DFT results

| Crystal | Case | Theory | Shortest bond length O-Hf [Å] | Longest bond length O-Hf [Å] |
|---|---|---|---|---|
| hydroxylated monoclinic HfO2(001), with 7.6 bridging OH per nm² | surface O atom (bonded to 3 Hf; 1.7 Å below the surface's top heavy atom; one of 4 alike) | r²SCAN+rVV10 | 2.05 | 2.22 |